DFT results

## amorphous In-Zn oxide (In:Zn = 2:1), In atom (bonded to 5 O and 1 H; to 5 O without the defect; 2.31 Å from the defect) at an O vacancy holding two H (charge 0; as two H on metals; the missing O was bonded to 4 In; nearest metals In at 1.9 Å, In at 2.1 Å, In at 2.4 Å, In at 2.6 Å and In at 3.4 Å)
LAK on r²SCAN geometries results
remark: such values missed their lab check, which had only other elements; a learned potential made the glass; the sign means little, as η is near 1
quadrupole coupling constant C_Q of ¹¹⁵In: 115 MHz

## non-crystalline In-Zn oxide of metal composition In:Zn = 5:1, In atom (bonded to 5 O; to 4 O without the defect; 3.65 Å from the defect) at an O vacancy (charge +2; the missing O was bonded to 3 In; nearest metals In at 2.5 Å, In at 2.6 Å, In at 2.6 Å, In at 3.4 Å and In at 3.4 Å)
LAK on r²SCAN geometries results
remark: such values missed their lab check, which had only other elements; a learned potential made the glass
quadrupole coupling constant C_Q of ¹¹⁵In: 303 MHz